G0W0@r²SCAN predicts that K3Tm(PO4)2 in P2_1/m, No. 11 (remark: 4f levels left out) has a smallest direct energy gap from single-shot GW with r²SCAN orbitals and eigenvalues of 8.65 eV and a difference between the direct and fundamental band gaps (G0W0 from r2SCAN) of 0.05 eV.
r²SCAN+U predicts that iron scandium ruthenium oxide (FeScRuO5) in P-1, No. 2 has a mean atomic volume of 11.2 Å^3/atom.
DFT (r2SCAN) predicts that GeBr2 in Fd-3m has a net magnetization of 0.00 μB per atom.
DFT (r2SCAN) gives iron germanide (Fe4Ge3) in P-3m1, No. 164 a mean atomic volume of 14.0 Å^3/atom.